Simulation summary

Task: estimate the r2SCAN+rVV10 result for the vanadium molybdenum telluride VMoTe4 (#8).
Answer: size of the Mo NMR quadrupolar coupling CQ 3.58 MHz and highest zero-field quadrupole resonance frequency of the Mo nuclei 0.951 MHz

Q: What does r2SCAN meta-GGA give for intermetallic Mg3In (#194)?
A: The size of the In NMR quadrupolar coupling CQ is 10.5 MHz and the highest zero-field quadrupole resonance frequency of the In nuclei is 1.75 MHz.

Q: What does r2SCAN meta-GGA give for intermetallic Sc3PdPt2Ga3 (#189)?
A: The size of the Pd NMR quadrupolar coupling CQ is 94.4 MHz, the highest zero-field quadrupole resonance frequency of the Pd nuclei is 28.3 MHz, the electric field gradient (EFG) Vzz at gallium nuclei is 4.78 ×10²¹ V/m², the Ga-site field-gradient asymmetry parameter is 0.85, the size of the Ga NMR quadrupolar coupling CQ is 19.8 MHz and the highest zero-field quadrupole resonance frequency of the Ga nuclei is 11.0 MHz.

Task: estimate the r2SCAN meta-GGA result for intermetallic Sc2TiIn (#63).
Answer: size of the Ti NMR quadrupolar coupling CQ 13.6 MHz, highest zero-field quadrupole resonance frequency of the Ti nuclei 2.91 MHz, electric field gradient (EFG) Vzz at indium nuclei -0.80 ×10²¹ V/m², In-site field-gradient asymmetry parameter 0.69, size of the In NMR quadrupolar coupling CQ 15.0 MHz and highest zero-field quadrupole resonance frequency of the In nuclei 2.40 MHz

Task: estimate the r2SCAN+rVV10 result for CsKSiTe2Se (#12).
Answer: size of the K NMR quadrupolar coupling CQ 1.57 MHz, highest zero-field quadrupole resonance frequency of the K nuclei 0.794 MHz, electric field gradient (EFG) Vzz at silicon nuclei -2.99 ×10²¹ V/m², Si-site field-gradient asymmetry parameter 0.67, electric field gradient (EFG) Vzz at selenium nuclei 30.8 ×10²¹ V/m² and Se-site field-gradient asymmetry parameter 0.21

Q: What does r2SCAN meta-GGA give for intermetallic BaZnGa (#64)?
A: The size of the Zn NMR quadrupolar coupling CQ is 13.8 MHz, the highest zero-field quadrupole resonance frequency of the Zn nuclei is 3.83 MHz, the electric field gradient (EFG) Vzz at gallium nuclei is -1.74 ×10²¹ V/m², the Ga-site field-gradient asymmetry parameter is 0.04, the size of the Ga NMR quadrupolar coupling CQ is 7.21 MHz and the highest zero-field quadrupole resonance frequency of the Ga nuclei is 3.60 MHz.

Q: What does r2SCAN meta-GGA give for intermetallic ScAg3In (#63)?
A: The size of the In NMR quadrupolar coupling CQ is 19.7 MHz and the highest zero-field quadrupole resonance frequency of the In nuclei is 3.21 MHz.

Q: What does r2SCAN meta-GGA give for the scandium zirconium boride Sc2ZrB6 (#191)?
A: The size of the Zr NMR quadrupolar coupling CQ is 15.5 MHz, the highest zero-field quadrupole resonance frequency of the Zr nuclei is 4.64 MHz, the electric field gradient (EFG) Vzz at boron nuclei is 0.40 ×10²¹ V/m², the B-site field-gradient asymmetry parameter is 0.26, the size of the B NMR quadrupolar coupling CQ is 0.390 MHz and the highest zero-field quadrupole resonance frequency of the B nuclei is 0.197 MHz.

Task: estimate the r2SCAN meta-GGA result for intermetallic LaIr2GaSn (#129).
Answer: size of the Ga NMR quadrupolar coupling CQ 2.28 MHz, highest zero-field quadrupole resonance frequency of the Ga nuclei 1.14 MHz, electric field gradient (EFG) Vzz at tin nuclei -6.21 ×10²¹ V/m² and Sn-site field-gradient asymmetry parameter 0.00

Task: estimate the r2SCAN+rVV10 result for Ba3Sr3As2P4 (#189).
Answer: size of the Sr NMR quadrupolar coupling CQ 14.2 MHz, highest zero-field quadrupole resonance frequency of the Sr nuclei 2.24 MHz, electric field gradient (EFG) Vzz at arsenic nuclei 30.7 ×10²¹ V/m², As-site field-gradient asymmetry parameter 0.00, size of the As NMR quadrupolar coupling CQ 231 MHz and highest zero-field quadrupole resonance frequency of the As nuclei 115 MHz

Task: estimate the r2SCAN+rVV10 result for C7H17Br2MnNO4 (#4).
Answer: size of the Mn NMR quadrupolar coupling CQ 8.45 MHz and highest zero-field quadrupole resonance frequency of the Mn nuclei 2.52 MHz

Task: estimate the r2SCAN meta-GGA result for intermetallic ScCrRh6 (#123).
Answer: size of the Cr NMR quadrupolar coupling CQ 2.50 MHz and highest zero-field quadrupole resonance frequency of the Cr nuclei 1.25 MHz